{"compound": "orthorhombic MnFeF8", "space_group": "Imm2", "method": "r2SCAN+U", "E(lowest non-FM order) − E(FM) [meV per magnetic atom]": -12}
{"compound": "RaRu2O6", "space_group": "P-31m", "method": "r2SCAN meta-GGA", "E(lowest non-FM order) − E(FM) [meV per magnetic atom]": -268}